Simulation summary

wurtzite-structure GaN containing 12.5 at.% beryllium and 12.5 at.% germanium relative to total cations, 0 GPa, one Ga36Be6Ge6N48 quasirandom supercell, spatially uniform +P to −P switching through P6_3/mmc by DFT (LDA) (remark: the same calculation in r2SCAN+rVV10 missed its lab check; real films switch at far lower fields) -> theoretical intrinsic coercivity from the steepest slope of the polarization-reversal path, forward 36.5 MV/cm, intrinsic coercive field from the maximum slope of the switching path, backward 36.8 MV/cm
amorphous phase of In-Ga-Zn-O with 2:1:3 cation stoichiometry, Zn atom (bonded to 4 O; to 5 O without the defect; 2.53 Å from the defect) at interstitial H (charge -1; as H on metal; nearest metals Zn at 1.7 Å, Zn at 1.7 Å, Zn at 2.5 Å, Zn at 2.7 Å and In at 3.0 Å) by DFT-r2SCAN (remark: such values missed their lab check; a learned potential made the glass; usually not the lowest form at this charge; includes a lasting rearrangement of the glass) -> ⁶⁷Zn quadrupole coupling C_Q (eQV_zz/h) 29.9 MHz, EFG tensor asymmetry 0.76
V/TiN(100) (single adatom, bare surface) by rev-vdW-DF2 (remark: the same calculation in r2SCAN+rVV10 missed its lab check on metal adatoms; the program warned about an electronic state) -> atomic adsorption energy with respect to the isolated atom (negative means binding) -2.771 eV
c-silicon, Zn_Si-Te_Si pair, charge 0, atom: Si with 3 Si at 2.34 to 2.36 Å and 1 Te at 2.59 Å, 2.6 Å from the defect by r²SCAN ΔSCF (remark: such values missed their lab check; one k-point can split like atoms by about 0.3 eV; the frozen core may make Si's shifts 10 to 20% too large) -> Si 2p XPS chemical shift relative to the defect-free host 0.63 eV, initial-state contribution to the Si 2p core-level shift relative to the perfect crystal 0.71 eV, final-state contribution to the Si 2p core-level shift relative to the perfect crystal -0.08 eV
hydrogenated amorphous silicon carbide (SiC:H) with 42% H (modelled as Si40C44H60), reaction Si-CH3 + HBr → Si-Br + CH4 of one molecule with one Si-CH3 bond, at one 1.89 Å bond picked for a low product, with the attacked Si bonded to 4 C, and the leaving C to 3 H and 1 Si at angles of 104°, 109° and 122° to the bond by r²SCAN+rVV10 (remark: this method missed its lab check on reaction energies; the glass is a bond-switching model) -> energy change on reaction (starting from the free gas and the empty glass, by-product lost to the gas phase, negative if energetically favoured) -1.34 eV
4H-silicon carbide, manganese incorporated on the carbon sublattice, 4H polytype, quasi-cubic (k) C site, charge +1, 2 unpaired electrons, Mn relaxed off the site, like an interstitial beside a vacancy by DFT-r2SCAN -> Mn displacement from the ideal lattice site 1.03 angstrom
cubic boron arsenide (No. 216), Fe on B's site at the B core of the 30° Shockley partial, Burgers vector 1/6⟨112⟩, line along ⟨110⟩, glide plane (111), core structure: glide set, with its core atoms paired along the line, one defect per 13.5 Å of line by DFT-r2SCAN (remark: an electronic state is unsure) -> d_min(Fe–X) in bulk, X = any neighboring atom, charge state -1 2.26 angstrom, Löwdin partial charge of Fe in the bulk for the -1 charge state 0.81 e, Hirshfeld moment on the Fe atom in the bulk crystal (q = -1) 3.03 Bohr magnetons
bare (0001) β-Si3N4, F atom (in F3Si; bonded to Si, and to Si of the surface) of reacted SiF4 (split into F3Si (on N and Si) and F (on Si)), surface coverage 0.67 nm⁻² by r²SCAN ΔSCF on r²SCAN+rVV10 geometries (remark: its lab check passed, but had no case like this; the surface is metastable, as it has a lower form; other products may be lower) -> F 1s BE (vs. E_vac of the adsorbate-free surface, one-point calibration to experiment) 694.78 eV
RhCl(CO)2* + Al* → Rh(CO)2* + AlCl* on Rh(111) (11.9 Al/nm² precoverage), supercell area of 1.01 nm² by harmonic transition-state theory on RPBE//rev-vdW-DF2 (remark: a bond is so stretched that an adsorbate may be little more than its pieces; an adsorbed state may be short-lived; it may split as it lands; the surface itself rearranges; the layer rearranges into a higher form than its reference, and a lower one may exist; the search may have missed a lower arrangement of the layer; the barrier may be too low, as DFT didn't follow the whole path; no saddle, as the path falls straight to the products; may be too fast, as any rise to the separated fragments isn't counted) -> common logarithm of the rate constant of the forward reaction in s⁻¹ per site, at 200 °C and unit coverages 11.9, common logarithm of the rate constant of the forward reaction in s⁻¹ per site, at 300 °C and unit coverages 11.9, common logarithm of the rate constant of the forward reaction in s⁻¹ per site, at 400 °C and unit coverages 12.0
alpha-quartz SiO2 (P3221), Al on Si's site next to Zr on Si's site, charge 0, spin 1/2, about C1 symmetry, nucleus: O with 1 Si at 1.61 Å and 1 Al at 1.73 Å, 2.39 Å from the atom with the most spin by r²SCAN on HSE06 geometries (remark: HSE06, which gave the structure, may spread the hole too far; in a test radical the isotropic part was over 25% off the all-electron value) -> isotropic ¹⁷O HFCC -43.8 MHz, ¹⁷O dipolar hyperfine coupling T (A∥ = a_iso + 2T) -44.0 MHz
α-aluminum oxide (No. 167), Zn_Al-Ge_Al pair, charge 0, atom: Zn with 6 O at 1.91 to 2.26 Å, part of the defect by DFT-r2SCAN -> ground-state Bader charge of Zn 1.35 e
monoclinic hafnia (No. 14), H_i-Ti_Hf pair, spin magnetic moments of 0 and 1 μB in charge states +1 and 0, respectively, metastable in charge state +1 by HISS (remark: such values missed their lab check) -> E_em for electron capture at q = +1 (vertical, if radiative) 1.97 eV, vertical electron photoionization energy of the defect in charge state 0 4.24 eV